Formula & System & Functional & Remark & Log10 of the uptake rate on Ru(0001) over that on Si3N4 (150 °C) \\
\hline
bare Ru(0001) versus amorphous Si3N4 with surface densities of 4.3 nm⁻² NH2 and 4.3 nm⁻² NH & initial uptake of bis(ethylcyclopentadienyl)ruthenium after the inhibitor C6H6 (100 Pa; a layer with a one-molecule gap in each cell wherever it stays), 10 Pa precursor partial pressure & transition-state theory on rev-vdW-DF2//r2SCAN+rVV10 (no better than guessing on published processes) & this method missed its lab check on sticking probabilities; first steps on ideal surfaces, not a film's selectivity; one patch of a glass that a learned potential made; the slab has a lower form; this approach missed its lab check on selectivity; uptake on Ru(0001) is rough; uptake on Si3N4 is rough & 18.7 \\